The (010) surface of Ho₂RuPt (space group Immm) was studied in RPBE, where its ΔE_N (RPBE) equals -0.69 eV.